Simulation summary

NbN (space group P63mc)
functional: PBEsol
near-Fermi-level density of states (DOS, window half-width ≈ 0.2 eV): 0.299 states/eV per atom
mean Fermi velocity ⟨vF⟩: 3.265 10⁵ m/s

HfTiNb2C2N2 (space group P3m1), -1% uniaxial strain along [11-20]
functional: LDA
near-Fermi-level density of states (DOS, window half-width ≈ 0.2 eV): 0.239 states/eV per atom
strain energy: 1.779 meV atom⁻¹
uniaxial stress σ (positive in tension): -5.145 GPa

InGaNSb (space group Cm)
functional: r²SCAN
remark: doubtful
near-Fermi-level density of states (DOS, window half-width ≈ 0.2 eV): 0.236 states/eV per atom

AgZn (space group No. 227)
functional: PBEsol
near-Fermi-level density of states (DOS, window half-width ≈ 0.2 eV): 0.244 states/eV per atom
mean Fermi velocity ⟨vF⟩: 14.26 10⁵ m/s